Formula	System	Method	Remark	Adsorption energy before reaction (negative if bound) [eV]	Reaction energy (from the separated reactants to the separated products) [eV]	Reaction energy (from the separated reactants to the separated products, at the best site found) [eV]	Reaction energy (from the separated reactants to the adsorbed products, before desorption) [eV]	Desorption energy of the gaseous product [eV]
α-cristobalite SiO2(101) with single silanols (one OH per surface Si) at 4.9 per nm²	reaction O-Co(iPr-amd)* + H2 → O-CoH* + HiPr-amd (co-reactant's ligand exchange; following O-H* + Co(iPr-amd)2 → O-Co(iPr-amd)* + HiPr-amd; the grafted Co is bonded to one O and one OH of the surface; iPr-amd = N,N'-diisopropylacetamidinato), 1.63 nm² slab cell	ωB97M-V//r2SCAN+rVV10	not checked against measurements; the reference surface isn't in its lowest form; the reference surface relaxed to a lower form	-0.08	1.63	1.48	-0.18	1.81